[r²SCAN] B19 TiPt (Pmma): longest distance from Pt to its first shell of neighbours = 2.940 Å
[r²SCAN] Ti2Pt3 (Cmcm), +2.4% uniaxial strain along [001]: longest distance from Pt to its first shell of neighbours = 3.143 Å, mean transverse strain = -0.624 %
[r²SCAN] Ca-Pt-Ag compound Ca4PtAg (C2/c), +0.8% biaxial strain in the (001) plane: longest distance from Pt to its first shell of neighbours = 3.355 Å, strain normal to the (001) plane = -0.496 %
[r2SCAN+D3(BJ)] TaPtS4 (tantalum platinum sulfide) (P2/m), at 1 GPa: longest distance from Pt to its first shell of neighbours = 2.420 Å, change in volume = -2.618 %